Within B3LYP-D4/C-PCM, the aqueous cleavage of the Si-O bond of Si(OH)2-O in the ring Si(OH)2O(SiH2O)2 (a cluster model of strained SiO2) by OH⁻ (3 further explicit waters, etchant at 1 mol/L, associative path) (remark: this method missed its lab check) is found to have a Gibbs energy change at 25 °C on going from the structure at the foot of the ωB97M-V barrier to the one at its top of 69.4 kJ mol⁻¹.

An O atom (bonded to 2 In, 1 Ga and 1 Zn; 2.53 Å from the defect) at an O vacancy holding one H (charge +1; as H on metal; the missing O was bonded to 3 In and 1 Ga; nearest metals In at 2.2 Å, In at 2.2 Å, In at 2.3 Å, Ga at 2.4 Å and In at 3.1 Å) in amorphous indium gallium zinc oxide with an atomic ratio of In:Ga:Zn = 4:1:1 was studied in LAK on r²SCAN geometries (remark: such values missed their lab check; a learned potential made the glass), where its ¹⁷O quadrupolar coupling constant C_Q equals 4.26 MHz.